First-principles data

monoclinic ZrO₂ [P2₁/c], pair made of a chlorine dopant on an oxygen site and the oxygen self-interstitial (Cl_O–Oᵢ), charge -2, spin 1/2, on the O site with 3 Zr at a mean 2.09 Å, about C1 symmetry, nucleus: Zr with 7 O at 2.05 to 2.21 Å, 3.38 Å from the atom with the most spin / r²SCAN on HSE06 geometries (remark: not checked against measurements) / quadrupole coupling eQVzz/h of ⁹¹Zr: -28.5 MHz